Relaxed structures from a DFT study of Pd at the Σ11 (332)[1-10] symmetric tilt grain boundary in fcc Cu

They can include metastable forms and reference structures, such as a clean host or a free molecule. Learned potentials proposed many of the starting structures, and made any amorphous part.

A periodic cell (Cu247Pd), relaxed in r2SCAN with the first 40 atoms held:
248
Lattice="10.1135 0 0 5.0567 11.8591 0 0 0 24.1077" pbc="T T T"
Cu 1.264 0.145 0.593
Cu 3.793 0.145 0.593
Cu 6.321 0.145 0.593
Cu 8.849 0.145 0.593
Cu 2.528 2.314 0.646
Cu 5.057 2.314 0.646
Cu 7.585 2.314 0.646
Cu 10.113 2.314 0.646
Cu 3.793 4.415 1.07
Cu 6.321 4.415 1.07
Cu 8.849 4.415 1.07
Cu 11.377 4.415 1.07
Cu 5.057 6.715 1.414
Cu 7.585 6.715 1.414
Cu 10.113 6.715 1.414
Cu 12.641 6.715 1.414
Cu 6.321 8.959 1.498
Cu 8.849 8.959 1.498
Cu 11.377 8.959 1.498
Cu 13.906 8.959 1.498
Cu 3.793 3.03 22.609
Cu 6.321 3.03 22.609
Cu 8.849 3.03 22.609
Cu 11.377 3.03 22.609
Cu 2.528 0.786 22.694
Cu 5.057 0.786 22.694
Cu 7.585 0.786 22.694
Cu 10.113 0.786 22.694
Cu 6.321 10.344 23.037
Cu 8.849 10.344 23.037
Cu 11.377 10.344 23.037
Cu 13.906 10.344 23.037
Cu 3.793 6.074 23.515
Cu 6.321 6.074 23.515
Cu 8.849 6.074 23.515
Cu 11.377 6.074 23.515
Cu 5.057 8.244 23.462
Cu 7.585 8.244 23.462
Cu 10.113 8.244 23.462
Cu 12.641 8.244 23.462
Cu 5.057 10.945 2.363
Cu 7.585 10.945 2.363
Cu 10.113 10.945 2.363
Cu 12.642 10.945 2.363
Cu 1.264 1.303 2.697
Cu 3.792 1.304 2.696
Cu 6.321 1.305 2.697
Cu 8.849 1.304 2.696
Cu 2.527 3.446 2.982
Cu 5.056 3.447 2.985
Cu 7.584 3.448 2.985
Cu 10.112 3.446 2.982
Cu 3.792 5.648 3.295
Cu 6.32 5.648 3.295
Cu 8.849 5.649 3.295
Cu 11.377 5.648 3.295
Cu 5.056 7.88 3.577
Cu 7.584 7.88 3.577
Cu 10.113 7.881 3.576
Cu 12.641 7.881 3.576
Cu 6.32 9.933 4.184
Cu 8.848 9.932 4.183
Cu 11.376 9.933 4.184
Cu 13.904 9.933 4.183
Cu 2.527 0.223 4.614
Cu 5.054 0.225 4.613
Cu 7.583 0.225 4.613
Cu 10.111 0.223 4.614
Cu 1.262 2.403 4.916
Cu 3.791 2.403 4.918
Cu 6.319 2.405 4.92
Cu 8.847 2.404 4.918
Cu 2.528 4.584 5.204
Cu 5.056 4.588 5.21
Cu 7.584 4.588 5.209
Cu 10.112 4.584 5.204
Cu 3.792 6.781 5.515
Cu 6.32 6.781 5.517
Cu 8.849 6.782 5.515
Cu 11.377 6.782 5.516
Cu 5.056 8.894 6.023
Cu 7.584 8.894 6.023
Cu 10.113 8.892 6.024
Cu 12.641 8.892 6.024
Cu 6.319 11.001 6.535
Cu 8.848 11.001 6.535
Cu 11.376 11.004 6.532
Cu 13.904 11.001 6.536
Cu 2.528 1.334 6.84
Cu 5.058 1.334 6.843
Cu 7.584 1.334 6.843
Cu 10.113 1.335 6.84
Cu 3.796 3.514 7.131
Cu 6.322 3.519 7.134
Cu 8.848 3.514 7.131
Cu 11.379 3.514 7.129
Cu 2.53 5.69 7.423
Cu 5.057 5.699 7.437
Cu 7.586 5.699 7.437
Cu 10.113 5.69 7.424
Cu 11.377 7.849 7.865
Cu 3.793 7.855 7.859
Cu 6.321 7.856 7.86
Cu 8.848 7.856 7.86
Cu 5.055 9.905 8.481
Cu 7.583 9.906 8.479
Cu 10.108 9.913 8.47
Cu 12.644 9.912 8.471
Cu 1.263 0.278 8.758
Cu 3.789 0.279 8.756
Cu 6.32 0.276 8.76
Cu 8.851 0.279 8.757
Cu 2.529 2.475 9.066
Cu 5.059 2.473 9.069
Cu 7.584 2.473 9.069
Cu 10.114 2.475 9.066
Cu 3.799 4.609 9.354
Cu 6.32 4.618 9.357
Cu 8.842 4.609 9.354
Cu 11.377 4.61 9.354
Cu 5.062 6.837 9.68
Cu 7.576 6.837 9.681
Cu 10.084 6.787 9.653
Cu 12.667 6.787 9.652
Cu 3.832 8.816 10.573
Cu 6.318 8.829 10.562
Cu 8.804 8.821 10.564
Pd 11.375 8.771 10.607
Cu 5.058 11.079 10.645
Cu 7.579 11.08 10.644
Cu 10.098 11.095 10.647
Cu 12.653 11.095 10.647
Cu 1.266 1.524 10.987
Cu 3.792 1.523 10.987
Cu 6.323 1.52 10.992
Cu 8.854 1.523 10.987
Cu 2.526 3.628 11.405
Cu 5.056 3.62 11.408
Cu 7.585 3.619 11.408
Cu 10.115 3.628 11.405
Cu 3.796 5.791 11.459
Cu 6.318 5.788 11.461
Cu 8.84 5.789 11.46
Cu 11.375 5.812 11.453
Cu 11.375 11.715 12.65
Cu 5.06 9.556 12.71
Cu 7.578 9.554 12.708
Cu 10.092 9.567 12.749
Cu 6.318 11.727 12.651
Cu 8.84 11.728 12.652
Cu 13.91 11.729 12.652
Cu 12.658 9.569 12.75
Cu 6.317 7.45 13.123
Cu 8.845 7.45 13.126
Cu 3.789 7.452 13.124
Cu 11.374 7.459 13.135
Cu 1.263 2.911 13.546
Cu 3.79 2.91 13.548
Cu 8.849 2.91 13.548
Cu 2.524 5.157 13.462
Cu 5.053 5.152 13.467
Cu 7.583 5.152 13.467
Cu 10.112 5.156 13.462
Cu 6.32 2.91 13.55
Cu 2.525 0.928 14.422
Cu 5.055 0.924 14.418
Cu 7.583 0.924 14.418
Cu 10.113 0.928 14.422
Cu 6.319 10.566 14.757
Cu 8.843 10.567 14.762
Cu 11.375 10.568 14.767
Cu 13.906 10.568 14.762
Cu 5.055 8.418 15.04
Cu 7.582 8.418 15.04
Cu 10.109 8.417 15.052
Cu 12.642 8.417 15.052
Cu 3.789 6.216 15.35
Cu 6.318 6.216 15.351
Cu 8.848 6.215 15.351
Cu 11.375 6.217 15.352
Cu 2.528 3.985 15.627
Cu 5.056 3.984 15.63
Cu 7.585 3.984 15.63
Cu 10.113 3.984 15.627
Cu 1.263 1.935 16.245
Cu 3.792 1.933 16.242
Cu 6.32 1.932 16.241
Cu 8.848 1.933 16.242
Cu 5.057 11.642 16.673
Cu 7.584 11.642 16.674
Cu 10.112 11.642 16.675
Cu 12.642 11.642 16.675
Cu 6.321 9.458 16.974
Cu 8.848 9.459 16.98
Cu 11.377 9.458 16.982
Cu 13.907 9.459 16.98
Cu 5.055 7.275 17.265
Cu 7.584 7.275 17.265
Cu 10.112 7.273 17.27
Cu 12.641 7.273 17.27
Cu 3.792 5.08 17.572
Cu 6.321 5.081 17.573
Cu 8.85 5.08 17.572
Cu 11.378 5.08 17.572
Cu 2.528 2.971 18.082
Cu 5.056 2.971 18.082
Cu 7.584 2.971 18.082
Cu 10.112 2.971 18.082
Cu 1.262 0.861 18.593
Cu 3.79 0.862 18.593
Cu 6.319 0.861 18.593
Cu 8.847 0.861 18.593
Cu 5.057 10.526 18.899
Cu 7.584 10.526 18.899
Cu 10.112 10.526 18.9
Cu 12.641 10.526 18.9
Cu 3.79 8.341 19.191
Cu 6.319 8.341 19.188
Cu 8.847 8.341 19.19
Cu 11.375 8.341 19.192
Cu 5.055 6.16 19.494
Cu 7.583 6.16 19.493
Cu 10.112 6.159 19.495
Cu 12.64 6.159 19.495
Cu 3.791 4.009 19.922
Cu 6.32 4.009 19.922
Cu 8.848 4.009 19.922
Cu 11.376 4.009 19.922
Cu 2.527 1.957 20.533
Cu 5.055 1.957 20.532
Cu 7.584 1.957 20.533
Cu 10.112 1.957 20.533
Cu 6.321 11.582 20.812
Cu 8.849 11.582 20.812
Cu 11.378 11.582 20.812
Cu 13.907 11.582 20.812
Cu 5.057 9.381 21.123
Cu 7.585 9.381 21.123
Cu 10.113 9.381 21.123
Cu 12.642 9.381 21.123
Cu 3.793 7.237 21.412
Cu 6.321 7.237 21.411
Cu 8.849 7.237 21.411
Cu 11.378 7.237 21.412
Cu 2.528 5.016 21.746
Cu 5.057 5.017 21.745
Cu 7.585 5.017 21.745
Cu 10.113 5.016 21.746

A periodic cell (Cu247Pd), relaxed in r2SCAN with the first 40 atoms held:
248
Lattice="10.1135 0 0 5.0567 11.8591 0 0 0 24.1077" pbc="T T T"
Cu 1.264 0.145 0.593
Cu 3.793 0.145 0.593
Cu 6.321 0.145 0.593
Cu 8.849 0.145 0.593
Cu 2.528 2.314 0.646
Cu 5.057 2.314 0.646
Cu 7.585 2.314 0.646
Cu 10.113 2.314 0.646
Cu 3.793 4.415 1.07
Cu 6.321 4.415 1.07
Cu 8.849 4.415 1.07
Cu 11.377 4.415 1.07
Cu 5.057 6.715 1.414
Cu 7.585 6.715 1.414
Cu 10.113 6.715 1.414
Cu 12.641 6.715 1.414
Cu 6.321 8.959 1.498
Cu 8.849 8.959 1.498
Cu 11.377 8.959 1.498
Cu 13.906 8.959 1.498
Cu 3.793 3.03 22.609
Cu 6.321 3.03 22.609
Cu 8.849 3.03 22.609
Cu 11.377 3.03 22.609
Cu 2.528 0.786 22.694
Cu 5.057 0.786 22.694
Cu 7.585 0.786 22.694
Cu 10.113 0.786 22.694
Cu 6.321 10.344 23.037
Cu 8.849 10.344 23.037
Cu 11.377 10.344 23.037
Cu 13.906 10.344 23.037
Cu 3.793 6.074 23.515
Cu 6.321 6.074 23.515
Cu 8.849 6.074 23.515
Cu 11.377 6.074 23.515
Cu 5.057 8.244 23.462
Cu 7.585 8.244 23.462
Cu 10.113 8.244 23.462
Cu 12.641 8.244 23.462
Cu 5.057 10.945 2.362
Cu 7.585 10.945 2.36
Cu 10.113 10.946 2.361
Cu 12.642 10.945 2.36
Cu 1.264 1.299 2.7
Cu 3.792 1.3 2.699
Cu 6.32 1.3 2.699
Cu 8.848 1.299 2.699
Cu 2.528 3.44 2.983
Cu 5.056 3.442 2.985
Cu 7.583 3.44 2.983
Cu 10.112 3.44 2.982
Cu 3.792 5.644 3.293
Cu 6.32 5.644 3.293
Cu 8.848 5.64 3.288
Cu 11.377 5.64 3.288
Cu 5.056 7.88 3.574
Cu 7.583 7.879 3.573
Cu 10.113 7.878 3.571
Cu 12.641 7.879 3.572
Cu 6.319 9.934 4.18
Cu 8.847 9.933 4.178
Cu 11.377 9.933 4.177
Cu 13.904 9.934 4.18
Cu 2.525 0.22 4.62
Cu 5.054 0.22 4.618
Cu 7.583 0.22 4.62
Cu 10.111 0.219 4.62
Cu 1.261 2.396 4.921
Cu 3.792 2.396 4.923
Cu 6.317 2.395 4.923
Cu 8.847 2.396 4.921
Cu 2.529 4.575 5.203
Cu 5.055 4.581 5.207
Cu 7.582 4.575 5.203
Cu 10.112 4.575 5.202
Cu 3.792 6.775 5.509
Cu 6.32 6.775 5.509
Cu 8.845 6.766 5.497
Cu 11.38 6.766 5.497
Cu 5.055 8.893 6.013
Cu 7.581 8.893 6.012
Cu 10.112 8.88 5.996
Cu 12.643 8.893 6.011
Cu 6.317 10.995 6.546
Cu 8.838 11.002 6.534
Cu 11.384 11.003 6.534
Cu 13.907 10.996 6.545
Cu 2.525 1.331 6.851
Cu 5.056 1.325 6.855
Cu 7.586 1.33 6.851
Cu 10.113 1.329 6.851
Cu 3.795 3.508 7.135
Cu 6.32 3.507 7.135
Cu 8.849 3.51 7.133
Cu 11.378 3.511 7.133
Cu 2.536 5.678 7.427
Cu 5.056 5.687 7.431
Cu 7.577 5.678 7.426
Cu 10.113 5.679 7.423
Cu 3.798 7.837 7.838
Cu 6.311 7.837 7.837
Cu 8.822 7.794 7.807
Cu 11.402 7.794 7.807
Cu 5.054 9.884 8.497
Cu 7.541 9.873 8.499
Pd 10.111 9.852 8.535
Cu 12.681 9.876 8.497
Cu 1.26 0.273 8.771
Cu 3.778 0.294 8.778
Cu 6.33 0.294 8.779
Cu 8.849 0.273 8.771
Cu 2.526 2.486 9.073
Cu 5.056 2.486 9.077
Cu 7.587 2.487 9.073
Cu 10.113 2.485 9.071
Cu 3.79 4.632 9.356
Cu 6.319 4.633 9.355
Cu 8.848 4.638 9.353
Cu 11.374 4.638 9.353
Cu 5.052 6.858 9.673
Cu 7.579 6.864 9.669
Cu 10.109 6.878 9.658
Cu 12.64 6.863 9.67
Cu 3.789 8.819 10.608
Cu 6.314 8.819 10.609
Cu 8.836 8.793 10.676
Cu 11.38 8.793 10.676
Cu 5.052 11.073 10.655
Cu 7.583 11.068 10.659
Cu 10.108 11.112 10.707
Cu 12.634 11.069 10.657
Cu 1.264 1.531 10.989
Cu 3.79 1.538 11.001
Cu 6.325 1.538 11.002
Cu 8.851 1.531 10.989
Cu 2.522 3.644 11.402
Cu 5.054 3.643 11.403
Cu 7.587 3.645 11.402
Cu 10.111 3.642 11.399
Cu 8.847 5.828 11.447
Cu 11.369 5.827 11.447
Cu 3.787 5.818 11.452
Cu 6.317 5.818 11.451
Cu 5.052 9.572 12.727
Cu 7.575 9.576 12.741
Cu 12.644 9.575 12.74
Cu 6.313 11.741 12.657
Cu 8.834 11.748 12.673
Cu 11.383 11.747 12.672
Cu 13.902 11.741 12.656
Cu 10.109 9.584 12.752
Cu 3.788 7.465 13.127
Cu 6.316 7.465 13.127
Cu 8.844 7.469 13.13
Cu 11.373 7.469 13.129
Cu 1.26 2.919 13.538
Cu 3.789 2.917 13.539
Cu 6.319 2.917 13.539
Cu 8.847 2.919 13.538
Cu 2.522 5.165 13.457
Cu 5.052 5.165 13.458
Cu 7.582 5.165 13.457
Cu 10.108 5.167 13.456
Cu 2.519 0.943 14.433
Cu 5.053 0.941 14.433
Cu 7.586 0.943 14.433
Cu 10.109 0.941 14.427
Cu 6.315 10.58 14.768
Cu 8.843 10.579 14.775
Cu 11.375 10.579 14.775
Cu 13.903 10.58 14.767
Cu 5.053 8.428 15.046
Cu 7.58 8.426 15.052
Cu 10.11 8.426 15.053
Cu 12.639 8.426 15.051
Cu 3.788 6.222 15.347
Cu 6.317 6.222 15.347
Cu 8.845 6.222 15.348
Cu 11.373 6.223 15.348
Cu 2.526 3.989 15.622
Cu 5.054 3.988 15.621
Cu 7.583 3.989 15.622
Cu 10.111 3.99 15.62
Cu 1.26 1.944 16.253
Cu 3.789 1.942 16.252
Cu 6.319 1.942 16.252
Cu 8.848 1.944 16.253
Cu 10.111 11.65 16.683
Cu 5.054 11.651 16.68
Cu 7.582 11.65 16.682
Cu 12.641 11.65 16.682
Cu 6.319 9.465 16.981
Cu 8.848 9.464 16.984
Cu 11.377 9.464 16.984
Cu 13.905 9.465 16.981
Cu 5.054 7.278 17.265
Cu 7.582 7.277 17.268
Cu 10.111 7.277 17.268
Cu 12.639 7.277 17.268
Cu 3.791 5.084 17.568
Cu 6.32 5.084 17.568
Cu 8.848 5.083 17.569
Cu 11.376 5.083 17.568
Cu 2.526 2.977 18.087
Cu 5.054 2.978 18.086
Cu 7.583 2.978 18.087
Cu 10.111 2.978 18.088
Cu 1.261 0.867 18.598
Cu 3.789 0.867 18.598
Cu 6.318 0.867 18.598
Cu 8.846 0.867 18.598
Cu 5.055 10.529 18.902
Cu 7.583 10.529 18.902
Cu 10.112 10.529 18.904
Cu 12.64 10.529 18.903
Cu 3.79 8.343 19.19
Cu 6.318 8.343 19.19
Cu 8.847 8.342 19.192
Cu 11.375 8.343 19.192
Cu 5.055 6.162 19.492
Cu 7.583 6.161 19.493
Cu 10.111 6.161 19.493
Cu 12.64 6.161 19.493
Cu 3.791 4.013 19.924
Cu 6.319 4.013 19.924
Cu 8.847 4.013 19.925
Cu 11.376 4.013 19.925
Cu 2.526 1.961 20.536
Cu 5.054 1.961 20.536
Cu 7.583 1.961 20.536
Cu 10.111 1.961 20.536
Cu 6.321 11.584 20.814
Cu 8.849 11.584 20.814
Cu 11.377 11.584 20.814
Cu 13.906 11.584 20.814
Cu 5.056 9.382 21.123
Cu 7.585 9.381 21.124
Cu 10.113 9.382 21.124
Cu 12.641 9.381 21.124
Cu 3.792 7.237 21.411
Cu 6.321 7.238 21.411
Cu 8.849 7.237 21.412
Cu 11.377 7.237 21.412
Cu 2.528 5.018 21.747
Cu 5.056 5.018 21.746
Cu 7.584 5.018 21.746
Cu 10.113 5.018 21.747

A periodic cell (Cu247Pd), relaxed in r2SCAN with the first 40 atoms held:
248
Lattice="10.1135 0 0 5.0567 11.8591 0 0 0 24.1077" pbc="T T T"
Cu 1.264 0.145 0.593
Cu 3.793 0.145 0.593
Cu 6.321 0.145 0.593
Cu 8.849 0.145 0.593
Cu 2.528 2.314 0.646
Cu 5.057 2.314 0.646
Cu 7.585 2.314 0.646
Cu 10.113 2.314 0.646
Cu 3.793 4.415 1.07
Cu 6.321 4.415 1.07
Cu 8.849 4.415 1.07
Cu 11.377 4.415 1.07
Cu 5.057 6.715 1.414
Cu 7.585 6.715 1.414
Cu 10.113 6.715 1.414
Cu 12.641 6.715 1.414
Cu 6.321 8.959 1.498
Cu 8.849 8.959 1.498
Cu 11.377 8.959 1.498
Cu 13.906 8.959 1.498
Cu 3.793 3.03 22.609
Cu 6.321 3.03 22.609
Cu 8.849 3.03 22.609
Cu 11.377 3.03 22.609
Cu 2.528 0.786 22.694
Cu 5.057 0.786 22.694
Cu 7.585 0.786 22.694
Cu 10.113 0.786 22.694
Cu 6.321 10.344 23.037
Cu 8.849 10.344 23.037
Cu 11.377 10.344 23.037
Cu 13.906 10.344 23.037
Cu 3.793 6.074 23.515
Cu 6.321 6.074 23.515
Cu 8.849 6.074 23.515
Cu 11.377 6.074 23.515
Cu 5.057 8.244 23.462
Cu 7.585 8.244 23.462
Cu 10.113 8.244 23.462
Cu 12.641 8.244 23.462
Cu 5.057 10.947 2.363
Cu 7.585 10.947 2.363
Cu 10.113 10.946 2.363
Cu 12.642 10.947 2.363
Cu 1.264 1.306 2.699
Cu 3.792 1.305 2.698
Cu 6.321 1.305 2.698
Cu 8.849 1.305 2.698
Cu 2.527 3.449 2.985
Cu 5.056 3.448 2.984
Cu 7.584 3.448 2.984
Cu 10.113 3.449 2.985
Cu 3.792 5.651 3.294
Cu 6.32 5.65 3.294
Cu 8.849 5.651 3.294
Cu 11.377 5.651 3.295
Cu 5.056 7.885 3.574
Cu 7.585 7.885 3.574
Cu 10.113 7.886 3.575
Cu 12.641 7.886 3.575
Cu 6.319 9.938 4.185
Cu 8.848 9.938 4.185
Cu 11.376 9.938 4.184
Cu 13.904 9.938 4.185
Cu 2.526 0.228 4.617
Cu 5.054 0.228 4.617
Cu 7.583 0.228 4.618
Cu 10.111 0.228 4.617
Cu 1.262 2.408 4.922
Cu 3.79 2.408 4.92
Cu 6.319 2.406 4.921
Cu 8.847 2.408 4.92
Cu 2.527 4.591 5.208
Cu 5.055 4.591 5.205
Cu 7.585 4.591 5.205
Cu 10.113 4.591 5.208
Cu 3.791 6.786 5.512
Cu 6.321 6.786 5.509
Cu 8.85 6.786 5.512
Cu 11.377 6.787 5.514
Cu 5.055 8.899 6.02
Cu 7.585 8.899 6.02
Cu 10.113 8.9 6.021
Cu 12.64 8.9 6.021
Cu 6.32 11.008 6.541
Cu 8.848 11.008 6.541
Cu 11.376 11.008 6.538
Cu 13.905 11.008 6.541
Cu 2.529 1.339 6.847
Cu 5.055 1.34 6.847
Cu 7.586 1.34 6.847
Cu 10.113 1.339 6.848
Cu 3.792 3.525 7.133
Cu 6.322 3.527 7.127
Cu 8.852 3.525 7.133
Cu 11.379 3.523 7.137
Cu 2.527 5.704 7.433
Cu 5.057 5.706 7.428
Cu 7.587 5.706 7.427
Cu 10.117 5.704 7.433
Cu 6.321 7.858 7.85
Cu 3.79 7.857 7.854
Cu 8.851 7.858 7.854
Cu 11.378 7.86 7.857
Cu 5.056 9.902 8.475
Cu 7.584 9.902 8.475
Cu 10.112 9.907 8.479
Cu 12.641 9.907 8.479
Cu 1.262 0.277 8.767
Cu 3.789 0.283 8.769
Cu 6.319 0.284 8.761
Cu 8.849 0.282 8.77
Cu 2.539 2.489 9.067
Cu 5.062 2.493 9.061
Cu 7.582 2.493 9.061
Cu 10.104 2.488 9.067
Cu 6.321 4.638 9.349
Cu 3.795 4.638 9.353
Cu 8.847 4.637 9.353
Cu 11.377 4.627 9.361
Cu 10.112 6.848 9.674
Cu 12.638 6.848 9.674
Cu 5.055 6.852 9.668
Cu 7.582 6.852 9.668
Cu 3.784 8.818 10.563
Cu 6.317 8.812 10.573
Cu 8.849 8.818 10.564
Cu 11.373 8.825 10.565
Cu 5.045 11.037 10.645
Cu 7.59 11.038 10.645
Cu 10.113 11.072 10.642
Cu 12.635 11.071 10.641
Cu 3.847 1.536 10.992
Cu 6.324 1.53 10.982
Cu 8.8 1.536 10.992
Pd 1.267 1.523 11.104
Cu 5.067 3.646 11.403
Cu 7.573 3.645 11.403
Cu 2.558 3.682 11.413
Cu 10.082 3.681 11.412
Cu 3.8 5.827 11.455
Cu 6.318 5.817 11.452
Cu 8.836 5.827 11.455
Cu 11.375 5.822 11.459
Cu 8.836 11.709 12.636
Cu 11.373 11.723 12.64
Cu 13.911 11.709 12.636
Cu 5.039 9.503 12.714
Cu 7.596 9.502 12.713
Cu 10.112 9.55 12.705
Cu 12.637 9.55 12.705
Cu 6.317 11.577 12.701
Cu 11.373 7.458 13.138
Cu 3.777 7.44 13.151
Cu 6.316 7.428 13.152
Cu 8.855 7.439 13.151
Cu 3.79 2.909 13.546
Cu 6.319 2.904 13.546
Cu 8.849 2.91 13.547
Cu 5.053 5.149 13.464
Cu 7.581 5.149 13.465
Cu 2.527 5.168 13.468
Cu 10.108 5.167 13.468
Cu 1.262 2.938 13.567
Cu 2.516 0.918 14.4
Cu 5.048 0.916 14.407
Cu 7.588 0.917 14.406
Cu 10.12 0.918 14.399
Cu 8.841 10.558 14.749
Cu 11.375 10.562 14.749
Cu 13.909 10.557 14.749
Cu 6.318 10.527 14.801
Cu 5.051 8.401 15.06
Cu 7.585 8.401 15.06
Cu 10.112 8.419 15.052
Cu 12.638 8.419 15.052
Cu 3.791 6.208 15.363
Cu 6.318 6.201 15.363
Cu 8.845 6.208 15.363
Cu 11.374 6.216 15.357
Cu 2.527 3.984 15.63
Cu 5.055 3.976 15.628
Cu 7.584 3.976 15.629
Cu 10.112 3.984 15.63
Cu 1.263 1.929 16.234
Cu 3.787 1.925 16.229
Cu 6.319 1.923 16.231
Cu 8.852 1.925 16.229
Cu 5.056 11.639 16.669
Cu 7.585 11.639 16.669
Cu 10.112 11.636 16.664
Cu 12.642 11.636 16.664
Cu 6.321 9.445 16.999
Cu 8.847 9.458 16.978
Cu 11.377 9.459 16.977
Cu 13.907 9.458 16.978
Cu 5.055 7.266 17.278
Cu 7.583 7.266 17.278
Cu 10.111 7.272 17.271
Cu 12.64 7.272 17.271
Cu 3.791 5.074 17.578
Cu 6.32 5.071 17.578
Cu 8.848 5.074 17.578
Cu 11.377 5.077 17.576
Cu 2.527 2.964 18.078
Cu 5.054 2.961 18.076
Cu 7.584 2.961 18.076
Cu 10.112 2.964 18.078
Cu 1.262 0.857 18.589
Cu 3.791 0.856 18.587
Cu 6.318 0.855 18.586
Cu 8.847 0.856 18.587
Cu 5.055 10.524 18.901
Cu 7.585 10.524 18.901
Cu 10.112 10.524 18.897
Cu 12.641 10.524 18.897
Cu 3.79 8.34 19.192
Cu 6.318 8.336 19.201
Cu 8.846 8.339 19.192
Cu 11.375 8.34 19.191
Cu 5.055 6.155 19.499
Cu 7.583 6.155 19.499
Cu 10.111 6.157 19.496
Cu 12.64 6.157 19.496
Cu 3.791 4.003 19.922
Cu 6.319 4.002 19.921
Cu 8.847 4.003 19.921
Cu 11.376 4.005 19.921
Cu 2.527 1.953 20.53
Cu 5.055 1.952 20.53
Cu 7.584 1.952 20.529
Cu 10.112 1.953 20.53
Cu 6.321 11.581 20.813
Cu 8.85 11.581 20.812
Cu 11.378 11.581 20.811
Cu 13.906 11.581 20.811
Cu 5.056 9.381 21.125
Cu 7.585 9.381 21.125
Cu 10.113 9.38 21.123
Cu 12.641 9.381 21.123
Cu 3.792 7.236 21.413
Cu 6.321 7.235 21.416
Cu 8.849 7.236 21.412
Cu 11.377 7.236 21.412
Cu 2.528 5.016 21.744
Cu 5.056 5.014 21.745
Cu 7.584 5.014 21.745
Cu 10.113 5.016 21.744
